Task: estimate the r2SCAN with spin-orbit coupling result for cubic LiCu3I4 (P-43m).
Answer: r²SCAN valence-band split-off gap Δso 0.419 eV, spin splitting at the top of the valence band with the r2SCAN meta-GGA 3 meV, r2SCAN spin splitting at the conduction band minimum 0.000 meV, αR (CBM, r2SCAN) 0.00 eV Å and r2SCAN VBM valley splitting 0.000 meV

Task: estimate the r2SCAN with spin-orbit coupling result for cubic Cs2MgCdBr6 (Fm-3m).
Answer: r²SCAN valence-band split-off gap Δso 0.286 eV, spin splitting at the top of the valence band with the r2SCAN meta-GGA 0.000 meV, αR (VBM, r2SCAN) 0.00 eV Å, r2SCAN spin splitting at the conduction band minimum 0.000 meV and αR (CBM, r2SCAN) 0.00 eV Å

Task: estimate the r2SCAN with spin-orbit coupling result for CuZn2AlSe4 (I-4).
Answer: r²SCAN valence-band split-off gap Δso 0.141 eV, spin splitting at the top of the valence band with the r2SCAN meta-GGA 0.000 meV, αR (VBM, r2SCAN) 0.05 eV Å, r2SCAN spin splitting at the conduction band minimum 0.000 meV and αR (CBM, r2SCAN) 0.02 eV Å

Task: estimate the r2SCAN with spin-orbit coupling result for half-Heusler HfRhSb (F-43m).
Answer: r²SCAN valence-band split-off gap Δso 0.054 eV, spin splitting at the top of the valence band with the r2SCAN meta-GGA 15 meV, r2SCAN spin splitting at the conduction band minimum 3 meV, αR (CBM, r2SCAN) 0.11 eV Å and fraction of the CBM spin texture along a single axis (r2SCAN) 50 %

Task: estimate the r2SCAN with spin-orbit coupling result for ZnSiSb2 (I-42d).
Answer: r²SCAN valence-band split-off gap Δso 0.618 eV, spin splitting at the top of the valence band with the r2SCAN meta-GGA 5 meV, αR (VBM, r2SCAN) 0.33 eV Å, fraction of the valence-band-edge spin texture along a single axis (r2SCAN) 50 % and overall weight of one spin axis in the VB-edge spin texture with the r2SCAN meta-GGA 50 %

Task: estimate the r2SCAN with spin-orbit coupling result for orthorhombic yttrium orthoaluminate (YAlO3) (Pnma).
Answer: r²SCAN valence-band split-off gap Δso 0.065 eV, spin splitting at the top of the valence band with the r2SCAN meta-GGA 0.000 meV, αR (VBM, r2SCAN) 0.00 eV Å, r2SCAN spin splitting at the conduction band minimum 0.000 meV and αR (CBM, r2SCAN) 0.00 eV Å

Q: What does r2SCAN with spin-orbit coupling give for cubic ThPtSn (F-43m)?
A: The r²SCAN valence-band split-off gap Δso is 0.561 eV, the spin splitting at the top of the valence band with the r2SCAN meta-GGA is 592 meV, the r2SCAN spin splitting at the conduction band minimum is 1 meV and the r2SCAN VBM valley splitting is 592 meV.

Q: What does r2SCAN with spin-orbit coupling give for tetragonal HgZnGeSe4 (I-4)?
A: The r²SCAN valence-band split-off gap Δso is 0.336 eV, the spin splitting at the top of the valence band with the r2SCAN meta-GGA is 0.000 meV, the αR (VBM, r2SCAN) is 0.08 eV Å, the r2SCAN spin splitting at the conduction band minimum is 0.000 meV and the αR (CBM, r2SCAN) is 0.15 eV Å.